Calculated properties

barium hexafluorosilicate [Fm3̄m, #225], +1.5% equibiaxial strain in (001) by PET-MAD-S 1.6 (machine-learned potential) -> strain-induced change in total energy 3.386 meV atom⁻¹, average in-plane stress (tensile positive) 1.717 GPa
ordered Sr₀.₅Ca₀.₅Sc₂O₄ [F4̄3m, #216], +2.25% equibiaxial strain in (110) by PET-OMat-S (machine-learned potential) -> strain-induced change in total energy 9.192 meV atom⁻¹, average in-plane stress (tensile positive) 4.741 GPa
GaRh₇ [Fm3̄m, #225], uniaxial [001] strain of +2.4% by PET-MAD-S 1.6 (machine-learned potential) -> strain-induced change in total energy 5.497 meV atom⁻¹, uniaxial stress (tension positive) 5.407 GPa
Al₅InAs₃Sb₃ [P3m1, #156], -0.5% equibiaxial strain in (112̄0) by DFT-LDA -> strain-induced change in total energy 0.519 meV atom⁻¹, average in-plane stress (tensile positive) -0.640 GPa
rock-salt barium telluride, +3% equibiaxial strain in (110) by rev-vdW-DF2 -> strain-induced change in total energy 13.12 meV atom⁻¹, average in-plane stress (tensile positive) 1.592 GPa
TlInZnSiTe4 [I222], +1% uniaxial strain along [100] by GGA-PBEsol -> strain-induced change in total energy 0.491 meV atom⁻¹, uniaxial stress (tension positive) 0.552 GPa
CsCl-type potassium hydride [Pm3̄m, #221], +2.4% equibiaxial strain in (001) by PBE0 -> strain-induced change in total energy 3.525 meV atom⁻¹, average in-plane stress (tensile positive) 1.144 GPa
AlBP2 [P-4m2], -1% biaxial strain in the (001) plane by GGA-PBEsol -> strain-induced change in total energy 2.152 meV atom⁻¹, average in-plane stress (tensile positive) -2.179 GPa
tetradymite Bi₂Te₂S, uniaxial [112̄0] strain of -3% by rVV10 -> strain-induced change in total energy 5.286 meV atom⁻¹, uniaxial stress (tension positive) -1.737 GPa
K2PbSTe [P21/m], +1.2% shear strain between [100] and [010] by r²SCAN -> strain-induced change in total energy 0.057 meV atom⁻¹, shear stress 0.039 GPa
NbLaCa₂O₆ [R3, #146], -1% equibiaxial strain in (0001) by r2SCAN+rVV10 -> strain-induced change in total energy 2.291 meV atom⁻¹, average in-plane stress (tensile positive) -2.583 GPa
cadmium stannate [Pbam, #55], +2.4% biaxial strain in (100), no Poisson relaxation by r2SCAN+SOC -> strain-induced change in total energy 14.63 meV atom⁻¹, average in-plane stress (tensile positive) 7.232 GPa
hexagonal hafnium diboride, uniaxial [112̄0] strain of -3% by PET-OMAD-S (machine-learned potential) -> strain-induced change in total energy 13.49 meV atom⁻¹, uniaxial stress (tension positive) -15.29 GPa
wurtzite gallium arsenide, -1.5% equibiaxial strain in (112̄0) by r²SCAN -> strain-induced change in total energy 5.271 meV atom⁻¹, average in-plane stress (tensile positive) -2.507 GPa
kesterite Cu2ZnSnSe4 [I-4], +3% shear strain between [110] and [001] by GGA-PBEsol -> strain-induced change in total energy 2.255 meV atom⁻¹, shear stress 1.074 GPa
ordered Hf₀.₈Ti₀.₂S₁.₂Se₀.₈ [P3m1, #156], uniaxial [11̄00] strain of -0.5% by r2SCAN+D3(BJ) -> strain-induced change in total energy 0.240 meV atom⁻¹, uniaxial stress (tension positive) -0.671 GPa